Computed values

wolframite InTaO4 (space group P2/c) | PBEsol | minimum first-shell coordination distance d_min of In: 2.132 Å | distance from In to its farthest first-shell neighbor: 2.228 Å
ordered In₀.₅Ga₀.₅Bi (space group C2/m, No. 12) | r²SCAN | minimum first-shell coordination distance d_min of In: 2.829 Å | distance from In to its farthest first-shell neighbor: 3.887 Å